Calculated properties

| Crystal | Symmetry | Method | Crystal density [g/cm³] | Formation energy ΔE_cp relative to the most competing phases [meV per atom] | Cohesive energy E_c [eV/atom] | DOS at the Fermi level [per eV per atom] |
|---|---|---|---|---|---|---|
| Eu2PBr | R-3m | r²SCAN+rVV10 | 6.08 | -50 | 4.28 | 0.40 |